Calculated properties

Compound	Case	Theory	Remark	Result
4H-CSi	pair made of carbon-site chlorine and silicon-site vanadium, 4H polytype, charge -1, spin 3/2, on the hexagonal site of C and the hexagonal site of Si, about Cs symmetry, nucleus: C with 3 Si at 1.83 to 1.84 Å and 1 V at 1.99 Å, 1.99 Å from the atom with the most spin, mean of 3 alike	r2SCAN on HSE06 geometries	-	spin-up minus spin-down electron count in the atom's Voronoi cell -0.005 electrons
bare Ag(111)	ordered monolayer of the carboxylic acid C12H24O2 (R-COOH → RCOO* + ½ H2, R = undecyl), 3.97 molecules per nm², 2 per cell	optB88-vdW on rev-vdW-DF2 geometries	not checked against measurements	reaction energy per molecule relative to the uncoated surface and gas-phase molecules (negative = favorable) -1.56 eV
wurtzite AlN	nearest-neighbor $\mathrm{Mg_{Al}}$–$\mathrm{Mg_{Al}}$ pair, charge 0, spin 1, about Cs symmetry, nucleus: Al with 4 N at 1.89 to 1.90 Å, 5.76 Å from the atom with the most spin	DD-PBE0 on HSE06 geometries	-	²⁷Al quadrupolar coupling constant 1.15 MHz; spin-up minus spin-down electron count in the atom's Voronoi cell -0.004 electrons
reaction of HF with Ge(OH)$_{3}$(NHGeF$_{3}$) in water to give GeF$_{4}$ and Ge(OH)$_{3}$(NH$_{2}$)	undissociated solutes at 1 mol L⁻¹ in pure water, no explicit solvent molecules	r2SCAN-D4/SMD//B3LYP-D4	checked against only a few measurements; the continuum hydrates HF too weakly	free-energy change ΔG from reactants to products at 25 °C -7.6 kJ mol⁻¹